First-principles data

the fcc Ir(111) / 3.5 Cl atoms per nm² / fcc Ir(111) junction, listed from the bottom up, close-packed rows parallel, the two leads twinned
functional: r2SCAN
remark: an idealized interface
Bader net charge per nm² of interface, Cl: -1.2 e/nm²

3.5 Cl/nm² at the interface of two hcp Ru(0001) crystals, written bottom/top, parallel close-packed rows
functional: r2SCAN
remark: an idealized interface; a lower structure may exist
Bader net charge per nm² of interface, Cl: -1.8 e/nm²

Si-terminated fluorite NiSi2(111) homojunction at an interfacial Cl coverage of 8 atoms nm⁻², stacking from bottom to top, close-packed rows parallel, leads aligned
functional: r2SCAN
remark: an idealized interface
Bader net charge per nm² of interface, Cl: -6.1 e/nm²

bcc molybdenum (110) junction containing 7.1 chlorine atoms per square nanometre at the interface, written bottom/top, parallel close-packed rows
functional: r2SCAN
remark: an idealized interface
Bader net charge per nm² of interface, Cl: -5.3 e/nm²

interface between two C40 NbSi2(0001) slabs with 6.7 interfacial Cl atoms per nm², written bottom/top, parallel close-packed rows
functional: r2SCAN
remark: an idealized interface
Bader net charge per nm² of interface, Cl: -4.4 e/nm²

bcc Mo(110)/fcc Cu(111) interface with 7.8 Cl atoms/nm², listed bottom to top, common cell with 11:14 surface unit cells, peak strain 1.7%, successive crystals' close-packed directions rotated 4°
functional: r2SCAN
remark: an idealized interface
Bader net charge per nm² of interface, Cl: -4.6 e/nm²

Os2Al3-type Ru2Al3(110) with 8 Cl/nm² at its interface with another Os2Al3-type Ru2Al3(110), written bottom/top, parallel close-packed rows
functional: r2SCAN
remark: an idealized interface
Bader net charge per nm² of interface, Cl: -5.3 e/nm²